* TiW2 (space group Fd-3m): optB88-vdW density of states within about 0.2 eV of the Fermi level 0.487 states/eV per atom
* Hf2RhCu (space group P4/mmm): hybrid DFT (HSE06) density of states within about 0.2 eV of the Fermi level 0.734 states/eV per atom, mean Fermi velocity 4.049 10⁵ m/s
* BaAg2GaSn (space group Imm2): DFT-PBEsol density of states within about 0.2 eV of the Fermi level 0.500 states/eV per atom, shear modulus (Hill average) 19.94 GPa, Young's modulus (Hill average) 53.54 GPa, Drude plasma energy (mean over directions) 4.305 eV, resistivity times mean free path, ρλ (mean over directions) 18.34 10⁻¹⁶ Ω m², Poisson's ratio (Hill average) 0.343
* Cu5AgSi (space group P4/mmm): HISS (remark: doubtful: it relaxed to a cell whose proportions differ from the given one's by over 8%) density of states within about 0.2 eV of the Fermi level 0.216 states/eV per atom
* Cu2PbTe3 (space group Imm2), on the lattice of Cu2SnTe3: DFT-PBEsol density of states within about 0.2 eV of the Fermi level 0.503 states/eV per atom
* ZrVCSi (space group P-3m1): DFT-PBEsol density of states within about 0.2 eV of the Fermi level 0.405 states/eV per atom, shear modulus (Hill average) 117.0 GPa, Young's modulus (Hill average) 289.2 GPa, elastic constant C11 304.8 GPa, elastic constant C12 99.94 GPa, elastic constant C13 130.3 GPa
* SrMg6Al2 (space group P4/mmm): revTPSS density of states within about 0.2 eV of the Fermi level 0.407 states/eV per atom
* YPdAl5 (space group P4/mmm), on the lattice of YNiAl5: BLYP density of states within about 0.2 eV of the Fermi level 0.325 states/eV per atom
* CaAuLi (space group Imm2): DFT-PBEsol density of states within about 0.2 eV of the Fermi level 0.478 states/eV per atom
* SrNiSi (space group P4/nmm), +1% biaxial strain in the (001) plane: DFT (r2SCAN) density of states within about 0.2 eV of the Fermi level 0.594 states/eV per atom, energy relative to the unstrained cell 1.753 meV/atom, mean in-plane stress, positive in tension 0.925 GPa
* Ir3Pt (space group R-3m): hybrid DFT (HSE06) density of states within about 0.2 eV of the Fermi level 0.742 states/eV per atom, mean Fermi velocity 7.037 10⁵ m/s
* Ti4SiC2As (space group P-6m2): hybrid DFT (HSE06) density of states within about 0.2 eV of the Fermi level 0.285 states/eV per atom